r2SCAN+rVV10 gives a surface Si atom (bonded to 4 Ni, and to N of the adsorbate; level with the adsorbate-free surface's top heavy atom) beside intact adsorbed pyrrole on bare NiSi(010), in the setting Pnma, whose b is the shortest axis (coverage 0.89 per nm²) (remark: the thin slab distorts; the surface is metastable, as it has a lower form) a length of the shortest silicon–nickel bond of 2.28 Å, a maximum Si–Ni bond length of 2.37 Å and a bond length between surface Si and adsorbate N of 2.00 Å.